Computed values

Mg2Zn6S7Se in Pm, P substituting for S (site 1 of 7), substitution level 1/14
functional: r²SCAN+D3(BJ)-ATM
ΔE_sub: 2.79 eV

Cs3PoSe in P-6, neutral missing Po atom (site 2 of 2), calculated in a cell of 30 atoms
functional: r²SCANh
remark: doubtful: the run may have ended in a false, metastable or unconverged electronic or spin state
theoretical largest Eg near the Fermi energy: 0.733 eV
net μ_spin per cell: 2 Bohr magnetons
max. atomic spin moment ms: 0.099 Bohr magnetons

Mn3Sn2, (10-11)-oriented film, around 9 angstroms thick, outermost tin swapped out for silicon
functional: HSE06 hybrid DFT
remark: doubtful: the result may owe much to the strain of another method's geometry
magnetic moment: 2.11 μ_B/atom

LiSrP in P-6m2, Bi substituting for Sr, substitution level 1/8
functional: MACE-MPA-0 (machine-learned potential)
ΔE_sub: 2.08 eV

TaMo in P4/nmm
functional: GGA-PBEsol
mean atomic volume: 16.3 Å³ per atom

RbScSe2O6 in P63mc, S substituting for O (4-fold site), 1 in 24
functional: GGA-PBEsol
ΔE_sub: 2.70 eV

CeSbTe in P4/nmm
functional: r2SCAN meta-GGA
remark: doubtful: the cell isn't fully relaxed
magnetic moment: 0.31 μ_B/atom

ZnSiSb2 in I-42d, (110) surface plane, d_slab = 6.4 Å
functional: DFT-LDA
remark: doubtful
electron work function: 4.98 eV

Hg2Zn2S3Te in Pm, Sb substituting for Te (next to 3 Hg and 1 Zn), substitution level 1/4
functional: r2SCAN meta-GGA
cell length a: 7.124 angstrom
lattice constant b: 4.042 angstrom
c: 13.70 angstrom
average distance from the impurity site to the 4 nearest atoms: 2.650 angstrom
change in average atomic volume: -0.558 %

Ca2RuZn3 in R-3m, Na substituting for Ca, substitution level 1/8
functional: r²SCAN+rVV10+SOC
DOS near EF (about ±0.4 eV): 0.428 states/eV per atom

Cu2AsSe2S in Cmc2_1
functional: HSE12
DOS near EF (about ±0.4 eV): 0.359 states/eV per atom

InSiTe3 in P-31m, freestanding sheet, 1L
functional: PBEsol+D3(BJ)
EA: 4.20 eV

MgLaPt4Al2 in R-3m, Si substituting for Al, 1 in 8
functional: GGA-PBEsol
ΔE_sub: 0.48 eV

Ti3Nb3Ir2 in R32, neutral Ir-on-Ti antisite, 32-atom cell
functional: HSE06 hybrid DFT
DOS near EF (about ±0.4 eV): 0.569 states/eV per atom

Ta5Ru6Cu in Immm, (001) surface, 13.1 Å film
functional: GGA-PBEsol
remark: doubtful
DOS near EF (about ±0.2 eV): 0.653 states/eV per atom

K2NaBi in P6_3/mmc
functional: HSE06 hybrid DFT
theoretical energy gap: 0.41 eV

WPt2Ni in I4/mmm, (100) surface plane, d_slab = 7.6 Å
functional: DFT-LDA
remark: doubtful: it includes the strain energy of another functional's geometry
surface energy γ: 3.23 J/m^2

Y2Au2Si3 in P2_1/m, neutral missing Si atom (3-fold site), relative to the pure elements, supercell of 28 atoms
functional: HSE06 hybrid DFT
remark: doubtful: it includes the strain energy of another functional's geometry
E_f: 1.26 eV

UO3 in P212121, (100) surface, 7.8 Å film
functional: HSE06 hybrid DFT
mean NN distance: 1.876 angstrom
film thickness (nucleus to nucleus): 7.725 angstrom
min. internuclear distance: 1.746 angstrom

In7As3Sb4 in R3m, Sn substituting for Sb (site 4 of 4), 8.33% Sn doping
functional: HSE06 hybrid DFT
theoretical energy of the lowest unoccupied state relative to the highest occupied state: 0.000 eV

Cs4CdHgTe4 in I222
functional: GGA-PBEsol
remark: doubtful
hole eff. mass (directional harmonic avg.): 1.178 m₀

Ta3Mo in Immm, (010) surface, 6.9 Å film
functional: r²SCAN+SOC
remark: doubtful
DOS near EF (about ±0.2 eV): 1.185 states/eV per atom

InBi (indium monobismuthide) in Pmmn, (010) surface plane, d_slab = 11.3 Å
functional: DFT-LDA
remark: doubtful: it includes the strain energy of another functional's geometry
surface energy γ: 0.53 J/m^2

Ba5Sr4Mg in P4/mmm
functional: MACE-MPA-0 (machine-learned potential)
mean atomic volume: 55.1 Å³ per atom

La2CoIn in Cmcm
functional: GGA-PBEsol
mean atomic volume: 25.8 Å³ per atom

Pd3Te3Se in Cm
functional: SevenNet-0 (machine-learned potential)
remark: doubtful: it relaxed to a cell whose proportions differ from the given one's by over 8%
mean atomic volume: 22.8 Å³ per atom

Ti6Ga2O in Fm-3m, (111) surface plane, d_slab = 4.6 Å
functional: GGA-PBEsol
electron work function: 4.47 eV

chalcopyrite zinc tin diarsenide, Hf substituting for Sn, substitution level 1/8
functional: r²SCAN+D3(BJ)
remark: doubtful: it includes the strain energy of another functional's geometry
ΔE_sub: -0.53 eV

HgGaTeI in P3m1
functional: optB88-vdW
hole eff. mass (directional harmonic avg.): 0.322 m₀

BaAg2SnS2Se2 in C2, P substituting for Se, 1 in 8
functional: rMS-RPBEl
remark: doubtful: it includes the strain energy of another functional's geometry
ΔE_sub: 1.47 eV

Cs2MoF6 in P-3m1, neutral Cs vacancy, 27-atom cell
functional: r2SCAN meta-GGA
net μ_spin per cell: 5 Bohr magnetons
max. atomic spin moment ms: 1.030 Bohr magnetons

RbGeF2Cl in P2_1/m, Te substituting for Cl, substitution level 1/6
functional: HSE06 hybrid DFT
theoretical largest Eg near the Fermi energy: 2.545 eV
theoretical energy of the lowest unoccupied state relative to the highest occupied state: 0.000 eV